r2SCAN predicts that Ga₄PdRu₃ in Pmmm has an enthalpy of formation of -0.44 eV atom⁻¹.
r2SCAN predicts that NbMnSi in P-62m has a rigidity modulus of 109 GPa and a Young modulus of 267 GPa.
r2SCAN gives the (112) In₄NiLa surface in Cmcm (non-spin-polarized) a work function Φ of 3.95 eV.
r2SCAN+rVV10 predicts that the (111) CaC₂-III surface in C2/m has a surface energy of 0.59 J m⁻².